First-principles data

Task: estimate the HSE06 result for CaTi2O4-type Al₂MgO₄.
Answer: calculated band gap 7.13 eV

Task: estimate the r2SCAN+rVV10 result for the (211) face of D03 W₃Ta.
Answer: electron work function 4.28 eV

Q: What does r2SCAN give for lithium lead telluride (Li₂PbTe₂) in P-3m1, #164?
A: The ρ is 5.60 g/cm3, the decomposition energy (negative if stable) is 23 meV per atom and the atomisation energy per atom is 3.00 eV per atom.

Q: What does r2SCAN give for Ag₂TiAl intermetallic in P2/m, #10?
A: The magnetic moment is 0.00 Bohr magnetons per atom.

Q: What does r2SCAN give for ruthenium iridium silicide (Ru₁₅IrSi₁₆) in Fm-3m, #225?
A: The ρ is 9.01 g/cm3, the decomposition energy (negative if stable) is 34 meV per atom, the atomisation energy per atom is 6.14 eV per atom and the N(E_F) is 0.12 per eV per atom.

Task: estimate the r2SCAN result for an isolated Cu impurity in Zr₄C₃Bi in P6₃/mmc, #194.
Answer: ΔH_sol(Cu) -0.46 eV, enthalpy of solution of Cu at saturation -0.43 eV, misfit volume of Cu -4.6 Å^3 and excess of the dissolution enthalpy at saturation over its element-referenced value 0.03 eV

Q: What does r2SCAN give for Mg₄Sb₂O₉ in P-3c1, #165?
A: The magnetic moment is 0.00 Bohr magnetons per atom.

Q: What does HSE06 give for bismuth zinc tantalum oxide (Bi₃Zn₂Ta₃O₁₄) in R-3m, #166?
A: The calculated smallest valence-to-conduction band separation at the same k-point is 3.63 eV, the ρ is 8.97 g/cm3 and the decomposition energy (negative if stable) is 72 meV per atom.

Q: What does r2SCAN+rVV10 give for barium boride (Ba₁₃B₆₆) in P4/mmm, #123?
A: The weighted surface energy of the Wulff shape is 0.83 J m-2, the proportion of the equilibrium particle surface occupied by the dominant facet type is 75 %, the degree of flatness of the equilibrium particle shape is 5.56, the Wulff shape elongation is 1, the sphericity (Wulff construction) is 0.58 and the formation energy E_f of 5 nm NPs is -0.357 eV per atom.

Task: estimate the r2SCAN+rVV10 result for CsHf3ZrN5 in Pm.
Answer: calculated band gap 0.00 eV

Task: estimate the r2SCAN+rVV10 result for SrTeSe₂ in P-42₁m, #113.
Answer: magnetic moment 0.00 Bohr magnetons per atom

Q: What does r2SCAN give for holmium cobalt carbide (HoCoC₂) in Amm2, #38?
A: The K_0 is 186 GPa.

Task: estimate the HSE06, as a correction to r2SCAN+rVV10 result for the (010) face of CdLiNaGeS₄ in Pc, #7 (against: water).
Answer: HSE06 ionization potential 6.01 eV and depth of the HSE06 conduction band minimum below the vacuum level 2.64 eV

Task: estimate the r2SCAN result for a dilute O solute in La4HfN5 in R-3m.
Answer: ΔH_sol(O on N site) -6.59 eV, heat of solution of oxygen on the nitrogen sublattice at the solubility limit -0.06 eV and change in supercell volume on replacing one nitrogen atom with oxygen -4.6 Å^3

Q: What does r2SCAN+rVV10 give for Pd4HgSb12 in Im-3?
A: The magnetic moment is 0.00 Bohr magnetons per atom.

Q: What does r2SCAN give for Ca5Ga2 in C2/c?
A: The ρ is 2.46 g/cm3, the decomposition energy (negative if stable) is 25 meV per atom, the atomisation energy per atom is 2.65 eV per atom and the N(E_F) is 0.53 per eV per atom.

Task: estimate the r2SCAN result for the (20-21) face of praseodymium aluminum carbide (PrAl₃C₃) in P-6m2, #187 (remark: may be polar).
Answer: surface energy γ 1.77 J m-2

Q: What does r2SCAN+rVV10 give for sodium thallium chloride (Na₉TlCl₁₀) in Cmmm, #65?
A: The V/N is 23.2 Å^3/atom.

Q: What does r2SCAN+rVV10 give for thallium copper sulfide (TlCuS) in Pnma, #62?
A: The K_0 is 54 GPa.

Q: What does r2SCAN give for lithium scandium hafnium nitride (Li₃₂ScHf₁₅N₃₁) in Cm, #8?
A: The V/N is 10.0 Å^3/atom.

Task: estimate the r2SCAN result for MgTe₂O₅ in Pbcn, #60.
Answer: modulus of rigidity (G) 40 GPa and Young modulus 99 GPa

Q: What does LDA against the same mixture relaxed again give for orthorhombic CuGeO₃ (compare: mixture)?
A: The E(compound) − E(competing-phase mixture) in DFT-LDA is 124 meV per atom.

Q: What does r2SCAN+rVV10 give for K3ScF6 in Ia-3?
A: The formation enthalpy is -3.55 eV per atom.

Task: estimate the r2SCAN result for the (0001) face of yttrium silicide (YSi₄) in P-3m1, #164.
Answer: surface energy γ 1.11 J m-2